First-principles data

When the second transition state in the aqueous cleavage of the Si-Si bond of SiH(OH)2-SiH3 (a cluster model of silicon) by HF (3 further explicit waters, etchant at 1 mol/L, associative path; at this point: Si-Si breaks and 3 H transfers) is calculated with B3LYP-D4/C-PCM, the Si-Si bond distance (bond to the leaving group) is 3.299 angstrom and the magnitude of the imaginary frequency ν‡ is 120 cm-1.

We ran DFT-r2SCAN on the (310) surface of RuAl [Pm-3m] (16.0 Å slab, relaxed in the 1×1 cell, cut between atomic planes 0.94 Å apart, with Ru and Al outermost on both sides, for the outermost Ru atom) (remark: r2SCAN probably overstates the clean faces' magnetism) and found that its outward relaxation relative to the bulk-terminated position is -0.14 angstrom, its displacement parallel to the surface from the ideal bulk site is 0.16 angstrom, its QTAIM atomic charge is -1.08 e, its minimum Ru-Al distance is 2.533 angstrom and its local magnetic moment is 1.01 μ_B.

When a Fe atom occupying a Ga lattice site in monoclinic Ga₂O₃ (Q = +1, S = 2, Ga site, CN 6, avg. d(Ga–O) = 2.00 Å, ~C1) is calculated with PBEsol on HSE06 geometries (remark: the ground state is unsure), the net spin magnetization summed over all Fe sites is 3.20 electrons, the net spin magnetization summed over all Ga sites is 0.06 electrons and the net spin magnetization summed over all O sites is 0.74 electrons.

We ran r²SCAN+rVV10 on wurtzite AlN alloyed with In at 8.33% of the cation sites (stress-free, Al₄₄In₄N₄₈ SQS supercell, one configuration, monodomain) and found that its frozen-ion piezoelectric stress coefficient e33 is -0.48 C/m², its e33 − e33^(0), with e33^(0) the clamped-ion term is 1.92 C/m² and its clamped-ion elastic modulus C33 is 461 GPa.

We ran LC-ωPBE-D3(BJ)/SMD//B3LYP-D4 on Ge-O bond breaking by HCl(aq) in GeO₂ modeled as a Ge(OH)F₂-OGe(OH)₃ cluster (3 additional explicit water molecules, 1 M preassociated etchant, associative pathway) (remark: this method missed its lab check) and found that its free energy of the pre-reaction complex with respect to the isolated reactants at 25 °C is 8.9 kJ/mol, its G_rel of the 1st TS (forming Ge–Cl bond, 25 °C, zero at separated reactants) is 18.4 kJ/mol, its G(first intermediate, adduct) − G(separated reactants) at 25 °C is -11.9 kJ/mol, its ΔG‡ of TS2 (Ge–O bond making with H transfer, 25 °C) measured from the separated reactants is 15.3 kJ/mol, its second-intermediate free energy referenced to the free reactants (adduct, 25 °C) is -6.3 kJ/mol and its Gibbs energy ΔG of transition state 3 (involving 2 hydrogen transfers) at 25 °C referenced to the reactants at infinite separation is 9.0 kJ/mol.

When C₂H₂ adsorption on Si-terminated MnP-type RhSi(011), axes ordered b < a < c is calculated with rev-vdW-DF2 (remark: this method missed its lab check), the adsorption energy (negative values indicate binding) is -2.19 eV and the energy of formation from CH₄(g) and H₂(g) is 2.31 eV.

We ran DD-PBE0 on vacant O site in amorphous In–Ga–Zn oxide (In:Ga:Zn = 3:1:2) (model 5 (168 atoms/cell)) (remark: a learned potential made the glass; not checked against measurements; the highest saddle's energy is only estimated) and found that its effective long-range hopping barrier with the deepest site as energy zero, charge +2 is 1.08 eV.

We ran HSE06 on r²SCAN geometries on an O atom (bonded to 3 In and 1 Ga at 1.95 to 2.21 Å) in amorphous multicomponent oxide with In, Ga and Zn cations in a mole ratio of 4:2:3 (non-defective cell, melt-quench realization 5) (remark: such values missed their lab check; a learned potential made the glass) and found that its electric quadrupole coupling constant C_Q of the O-17 nucleus is -2.47 MHz.

We ran ωB97M-V//ωB97X-D3(BJ) on TiCl₂(NSi₂H₆)⁻ formation by electron attachment to gas-phase TiCl₃(NSi₂H₆) with loss of a neutral chlorine atom (remark: not checked against measurements) and found that its 0 K thermochemical limit for the reaction is 1.95 eV.

When one Ar atom in amorphous SiO2 of low density (at one cell's bottleneck, in a ring of 10 Si and 10 O atoms, centred 2.87 Å from the nearest atom of the undisturbed glass, closest contact Ar to O 2.97 Å) is calculated with PBE0-D3(BJ) on r²SCAN+rVV10 geometries (remark: not checked against measurements; the glass is a bond-switching model; the top is approximate, as no saddle converged), the permeation activation energy E_P (maximum along the most favorable pathway through the glass, measured from the free gas) is -0.04 eV and the migration barrier from the lowest-energy site to the highest saddle point on the most favorable path through the glass is 0.19 eV.

We ran DFT-r2SCAN on a Zn atom (bonded to 4 O at 1.88 to 2.20 Å) in InGaZnO₄ in the amorphous state (non-defective cell, melt-quench realization 5) (remark: such values missed their lab check; a learned potential made the glass) and found that its zinc-67 quadrupolar coupling C_Q is 33.4 MHz and its asymmetry η_Q of the quadrupole coupling tensor is 0.87.

When Zn-Zr co-doped wurtzite AlN with 16.7% Zn and 16.7% Zr on the cation sites ((0001) film, ε_xx = ε_yy = -1%, single SQS cell (Al₃₂Zn₈Zr₈N₄₈)) is calculated with r²SCAN+rVV10, the effective coordination number of Al is 3.9, the average first-shell bond length of Al is 1.891 angstrom, the effective coordination number of Zn is 3.9, the average first-shell bond length of Zn is 2.028 angstrom, the effective coordination number of Zr is 4.0 and the average first-shell bond length of Zr is 2.056 angstrom.